Calculated properties

According to HSE06, N on a lattice site next to Si on a lattice site in cubic diamond (carbon) (charge 0, spin 1/2, about Cs symmetry, nucleus: C with 4 C at 1.53 to 1.54 Å, 3.72 Å from the atom with the most spin, mean of 2 alike) has a ¹³C Fermi contact term a of 12.7 MHz, an axial component b of the carbon-13 hyperfine tensor (A∥ = a + 2b) of 1.21 MHz, a net unpaired spin inside the atomic Voronoi polyhedron of 0.010 electrons, a site-projected net spin of s character (PAW sphere) of 0.002 electrons and a p-orbital spin population in the atom's PAW sphere of 0.005 electrons. According to DD-PBE0 on HSE06 geometries, As on Si's site next to Mg on Si's site in 4H-SiC (space group P63mc) (4H polytype, charge 0, spin 1/2, on the quasi-cubic site of Si and the quasi-cubic site of Si, about C1 symmetry, nucleus: C with 4 Si at 1.88 to 1.90 Å, 2.87 Å from the atom with the most spin, the higher in isotropic coupling's size of 2 such) has a ¹³C Fermi contact term a of 14.9 MHz, an axial component b of the carbon-13 hyperfine tensor (A∥ = a + 2b) of 6.61 MHz and a net unpaired spin inside the atomic Voronoi polyhedron of 0.060 electrons.